Cu-Co-Al compound CuCo2Al3 (P4/mmm) by HISS -> volume 11.6 Å³/atom
tantalum ruthenium silicide (TaRu2Si) (P4/mmm) by DFT-PBEsol -> direction-averaged resistivity scaling figure of merit (ρ_0λ) 8.513 10⁻¹⁶ Ω m², basal-plane ρλ 6.894 10⁻¹⁶ Ω m², ρλ product along [001] 16.05 10⁻¹⁶ Ω m², ν (Hill average) 0.323, speed of sound (longitudinal, polycrystalline) 5.891 km s⁻¹, transverse sound velocity v_t of the polycrystalline aggregate 3.012 km s⁻¹
Al5Sb3As2 (Cm), +2.25% biaxial strain parallel to (001) by DFT-r2SCAN (remark: without LO-TO splitting) -> highest Γ-point phonon frequency 337 cm-1
CdZnGeSe4 (I-4), uniaxial strain ε = -2.4% along [100] by DFT-PBEsol (remark: doubtful) -> ⟨ε_∞⟩ 8.672, static refractive index n(0) averaged over directions 2.945
Cu2HgZrSe2Te2 (Fmm2), +2% biaxial strain in the (100) plane by DFT-PBEsol (remark: without LO-TO splitting) -> highest Γ-point phonon frequency 247 cm-1
In-Ga-Bi compound InGaBi2 (I-42d) by DFT-PBEsol -> wavenumber of the lowest-lying optical phonon at the Brillouin zone centre (negative if imaginary) 22.60 cm-1
Ga7NP6 (I-4m2) by GFN1-xTB (tight binding) -> wavenumber of the lowest-lying optical phonon at the Brillouin zone centre (negative if imaginary) 53.89 cm-1
sodium gold phosphide (NaAuP2) (Cm) by PBEsol+D3(BJ) -> volume 20.8 Å³/atom